gas-phase dissociative electron attachment e⁻ + CHF=CF → CHF + CF⁻, parent molecule: 1,2-difluorovinyl radical by r2SCAN-D4//ωB97X-D3(BJ) (remark: not checked against measurements) => reaction threshold energy from thermochemistry at 0 K 4.07 eV
the gas-phase dissociative electron attachment e⁻ + SbCl → Sb + Cl⁻ by B2GP-PLYP-D3(BJ)//ωB97X-D3(BJ) (remark: not checked against measurements) => reaction threshold energy from thermochemistry at 0 K -0.43 eV